Computed values

## the reaction MoOBr3* → MoBr3* + O* on Si-terminated tetragonal MoSi2(112)
RPBE//rev-vdW-DF2 results
remark: the saddle has no imaginary mode on a rigid slab; the saddle is mainly another motion than the bond's breaking; further bonds break past the saddle
E<sub>a</sub> from the adsorbed reactant: 0.08 eV

## the aqueous cleavage of the Sn-O bond of Sn(OH)3-OSi(OH)3 (a cluster model of a silicate of Sn) by HCl, 3 further explicit waters, etchant at 1 mol/L, its parts already together, a path on which the metal first binds the new group
LC-ωPBE-D3(BJ)/SMD//B3LYP-D4 results
remark: this method missed its lab check; includes the metal's uptake of water; the metal may hold too few waters; forms with a further bridge, which can be much lower, were left out
relative free energy of the product complex (PC) at 25 °C, with the sum of the isolated reactants set to zero: -62.5 kJ/mol

## amorphous InGaZnO_x (In/Ga/Zn molar ratio 1/2/1), O atom (bonded to 2 In and 1 Zn; 3.05 Å from the defect) at an O vacancy (charge +2; the missing O was bonded to 1 Ga and 3 Zn; nearest metals Zn at 2.2 Å, Zn at 2.4 Å, Ga at 2.7 Å, Zn at 2.9 Å and In at 3.5 Å)
r2SCAN meta-GGA results
remark: such values missed their lab check; a learned potential made the glass
¹⁷O quadrupole coupling constant (C_Q): 5.66 MHz
electric field gradient asymmetry parameter: 0.19

## tetragonal (P42/nmc) Hf<sub>0.5</sub>Zr<sub>0.5</sub>O<sub>2</sub> doped with 12.5 at.% Ce (cation basis), clamped to the polar phase's (111) plane at +2% biaxial strain, in its own lowest orientation, one quasi-random Hf14Zr14Ce4O64 cell
r2SCAN meta-GGA results
remark: not checked against measurements; the tetragonal cell is distorted, and is tetragonal only on average
shortest cell edge in the pseudocubic setting: 5.150 Å
intermediate-length cell edge in the pseudocubic setting: 5.170 Å
longest pseudocubic lattice parameter: 5.278 Å

## ditungsten carbide (W<sub>2</sub>C) (No. 162), vacancy-mediated migration of Ru, on W's site, paired with a vacancy of W
PBEsol on r²SCAN geometries results
remark: the same calculation in r2SCAN missed its lab check
activation energy of diffusion at a fixed vacancy concentration: 2.60 eV

## the reaction SiCl3CH3* → CH3* + SiCl3* on Ni/Si-terminated NiSi(111)
optB88-vdW//rev-vdW-DF2 results
remark: the same calculation in rev-vdW-DF2 missed its lab check; only an estimate, as no saddle converged
E<sub>a</sub> from the adsorbed reactant: 1.14 eV
apparent activation energy relative to the gas-phase reactant: 0.58 eV

## the aqueous equilibrium [TiF2(H2O)4]²⁺ + F⁻ ⇌ [TiF3(H2O)3]⁺ + H2O
PBE0-D3(BJ)/SMD//B3LYP-D4 with 12 explicit outer waters results
remark: the same calculation in ωB97M-V/SMD missed its lab check; the method's mean absolute error on like measurements is 2.2 log units
base-10 logarithm of the binding constant K at 25 °C: 6.6

## amorphous InGaZnO_x (In/Ga/Zn molar ratio 10/1/1), In atom (bonded to 6 O at 2.05 to 2.49 Å), defect-free, quenched sample 4
r2SCAN meta-GGA results
remark: such values missed their lab check, which had only other elements; a learned potential made the glass
C_Q(¹¹⁵In): -203 MHz
electric field gradient asymmetry parameter: 0.74

## peroxide defect formed by hole self-trapping (charge state +2) in amorphous In-Ga-Zn-O (In:Ga:Zn = 3:1:2), mean over sites at the top of the valence band
HISS results
remark: a learned potential made the glass; not checked against measurements, and a related check on crystals missed
(2+/0) defect level below the bottom of the conduction band: 1.69 eV
(2+/0) defect level above the top of the valence band: 1.38 eV

## bcc Mo Σ19 (116)[1-10] symmetric tilt grain boundary containing Ru, substituting for Mo 1.9 Å from the boundary plane, one solute atom per 0.61 nm²
r2SCAN meta-GGA results
remark: this method missed its lab check
impurity segregation energy with respect to the substitutional position in bulk Mo (negative = attractive): -0.67 eV

## the Σ11 (113)[1-10] symmetric tilt grain boundary in rock-salt HfN
r2SCAN meta-GGA results
minimum Hf-Hf internuclear distance: 3.11 Å
minimum Hf–N separation: 2.04 Å
minimum N-N internuclear distance: 2.84 Å

## H added to a threefold-coordinated C atom (bonded to three Si) near the interface of SiO<sub>2</sub> with the polar surfaces of 4H-SiC (model 2), 0.9 Å into the 4H-SiC from interface 2, the C face, (000-1), of 4H-SiC against SiO2
r2SCAN meta-GGA results
remark: one site in one model; a lower structure may be missing; the same calculation in HSE06 missed its lab check
binding energy of H relative to a free H atom (positive if bound), charge state 0 before and after binding: 4.39 eV
E<sub>bind</sub> relative to an isolated H atom (Fermi energy at the 4H-SiC VBM, positive for exothermic binding): 4.39 eV
binding energy relative to an isolated H atom with the Fermi level at midgap of 4H-SiC (positive = bound): 4.39 eV
energy gain on capture of a neutral H atom from vacuum (Fermi level at the 4H-SiC conduction-band minimum, positive if exothermic): 3.11 eV

## zinc blende indium phosphide, Si atom occupying an In lattice site, in the growth that favours it most, with chemical potentials relative to the elements of 0 eV for Si and -0.36 eV for In
r²SCAN+rVV10 with HSE06 band edges results
remark: not checked against measurements
E<sub>form</sub> at the VBM (q = +1): -0.58 eV
formation energy with the Fermi level at midgap: 0.13 eV

## the (431) twin boundary in θ-CuAl2
r²SCAN + Landauer transport results
remark: this method missed its lab check on pure metals' clean boundaries; may include another fault beside the boundary
Sharvin-corrected specific resistance: 1.31 fΩ m²
average probability of electron reflection: 54.7 %
conductance per area from the Landauer formula: 0.4179 ×10¹⁵ S/m²

## [SnCl(OH)<sub>2</sub>]- in aqueous media, trigonal pyramidal, singlet
ωB97M-V/SMD//B3LYP-D4 with 12 explicit outer waters results
total IAO charge of the explicit outer hydration shell: -0.31 e

## reaction Ru(C6H6)(chd)* + O* → Ru(cyclo[CCHCHCHCHCH])(chd)* + OH* on Ru(10-15), chd: 1,3-cyclohexadiene
harmonic transition-state theory on optB88-vdW//rev-vdW-DF2 results
remark: the same calculation in rev-vdW-DF2 missed its lab check on barriers
log10(k<sub>f</sub>/s⁻¹) at 200 °C, per site at unit coverages: 1.8
log10(k<sub>f</sub>/s⁻¹) at 300 °C, per site at unit coverages: 3.9
log10(k<sub>f</sub>/s⁻¹) at 400 °C, per site at unit coverages: 5.4
log10 of the backward rate constant in site⁻¹ s⁻¹ at 300 °C and unit coverages: -10.2